{"compound": "tetragonal BaSrZr2O6", "space_group": "P4/mmm", "method": "r2SCAN meta-GGA", "bulk-to-shear modulus ratio": 1.68, "longitudinal sound velocity [km s⁻¹]": 7.17, "sound velocity v_T (shear mode) [km s⁻¹]": 4.13, "mean acoustic wave velocity [km s⁻¹]": 4.58, "Debye temperature θ_D [K]": 559, "minimum lattice thermal conductivity [W/m·K]": 1.4}
{"compound": "hexagonal Zr3Co2RuGa3", "space_group": "P-62m", "method": "r2SCAN meta-GGA", "remark": "metallic, and in good metals electrons carry most of the heat", "bulk-to-shear modulus ratio": 2.21, "longitudinal sound velocity [km s⁻¹]": 5.46, "sound velocity v_T (shear mode) [km s⁻¹]": 2.90, "mean acoustic wave velocity [km s⁻¹]": 3.24, "Debye temperature θ_D [K]": 384, "minimum lattice thermal conductivity [W/m·K]": 0.99}
{"compound": "Ba2Ag4GaSn3", "space_group": "P-4m2", "method": "r2SCAN meta-GGA", "remark": "metallic, and in good metals electrons carry most of the heat", "bulk-to-shear modulus ratio": 2.61, "longitudinal sound velocity [km s⁻¹]": 3.38, "sound velocity v_T (shear mode) [km s⁻¹]": 1.70, "mean acoustic wave velocity [km s⁻¹]": 1.91, "Debye temperature θ_D [K]": 192, "minimum lattice thermal conductivity [W/m·K]": 0.43}
{"compound": "orthorhombic Er(SeO3)Cl", "space_group": "Pnma", "method": "r2SCAN meta-GGA", "bulk-to-shear modulus ratio": 1.93, "longitudinal sound velocity [km s⁻¹]": 3.94, "sound velocity v_T (shear mode) [km s⁻¹]": 2.18, "mean acoustic wave velocity [km s⁻¹]": 2.43, "Debye temperature θ_D [K]": 275, "minimum lattice thermal conductivity [W/m·K]": 0.67}
{"compound": "monoclinic Y6C2SeS3", "space_group": "C2/m", "method": "r2SCAN meta-GGA", "remark": "metallic, and in good metals electrons carry most of the heat", "bulk-to-shear modulus ratio": 1.44, "longitudinal sound velocity [km s⁻¹]": 6.18, "sound velocity v_T (shear mode) [km s⁻¹]": 3.71, "mean acoustic wave velocity [km s⁻¹]": 4.11, "Debye temperature θ_D [K]": 449, "minimum lattice thermal conductivity [W/m·K]": 1.0}
{"compound": "WNiRu2", "space_group": "P4/mmm", "method": "r2SCAN meta-GGA", "remark": "metallic, and in good metals electrons carry most of the heat", "bulk-to-shear modulus ratio": 1.91, "longitudinal sound velocity [km s⁻¹]": 6.18, "sound velocity v_T (shear mode) [km s⁻¹]": 3.43, "mean acoustic wave velocity [km s⁻¹]": 3.82, "Debye temperature θ_D [K]": 480, "minimum lattice thermal conductivity [W/m·K]": 1.3}
{"compound": "tetragonal BaCaAl", "space_group": "I4mm", "method": "r2SCAN meta-GGA", "remark": "metallic, and in good metals electrons carry most of the heat", "bulk-to-shear modulus ratio": 1.48, "longitudinal sound velocity [km s⁻¹]": 3.55, "sound velocity v_T (shear mode) [km s⁻¹]": 2.11, "mean acoustic wave velocity [km s⁻¹]": 2.34, "Debye temperature θ_D [K]": 207, "minimum lattice thermal conductivity [W/m·K]": 0.38}
{"compound": "cubic AgSnSb", "space_group": "F-43m", "method": "r2SCAN+rVV10", "bulk-to-shear modulus ratio": 11.5, "longitudinal sound velocity [km s⁻¹]": 3.09, "sound velocity v_T (shear mode) [km s⁻¹]": 0.87, "mean acoustic wave velocity [km s⁻¹]": 0.99, "Debye temperature θ_D [K]": 99, "minimum lattice thermal conductivity [W/m·K]": 0.31}
{"compound": "orthorhombic Gd2SiO4Te", "space_group": "Pbcm", "method": "r2SCAN meta-GGA", "bulk-to-shear modulus ratio": 2.06, "longitudinal sound velocity [km s⁻¹]": 5.18, "sound velocity v_T (shear mode) [km s⁻¹]": 2.81, "mean acoustic wave velocity [km s⁻¹]": 3.14, "Debye temperature θ_D [K]": 377, "minimum lattice thermal conductivity [W/m·K]": 0.98}
{"compound": "monoclinic ZrVSi2O7", "space_group": "C2", "method": "r2SCAN+U", "bulk-to-shear modulus ratio": 2.15, "longitudinal sound velocity [km s⁻¹]": 8.01, "sound velocity v_T (shear mode) [km s⁻¹]": 4.29, "mean acoustic wave velocity [km s⁻¹]": 4.79, "Debye temperature θ_D [K]": 628, "minimum lattice thermal conductivity [W/m·K]": 1.8}
{"compound": "monoclinic NbVSb4", "space_group": "Cm", "method": "r2SCAN meta-GGA", "remark": "metallic, and in good metals electrons carry most of the heat", "bulk-to-shear modulus ratio": 1.22, "longitudinal sound velocity [km s⁻¹]": 4.74, "sound velocity v_T (shear mode) [km s⁻¹]": 2.97, "mean acoustic wave velocity [km s⁻¹]": 3.27, "Debye temperature θ_D [K]": 348, "minimum lattice thermal conductivity [W/m·K]": 0.76}
{"compound": "tetragonal Pd4Cu3Bi", "space_group": "P4/mmm", "method": "r2SCAN meta-GGA", "remark": "metallic, and in good metals electrons carry most of the heat", "bulk-to-shear modulus ratio": 3.59, "longitudinal sound velocity [km s⁻¹]": 4.23, "sound velocity v_T (shear mode) [km s⁻¹]": 1.91, "mean acoustic wave velocity [km s⁻¹]": 2.15, "Debye temperature θ_D [K]": 260, "minimum lattice thermal conductivity [W/m·K]": 0.74}